monoclinic InGa4P3NSb [Cm, No. 8]
functional: r2SCAN
energy of mixing from InGa4P4Sb and InGa4N4Sb in the Cm structure: 25.19 meV/atom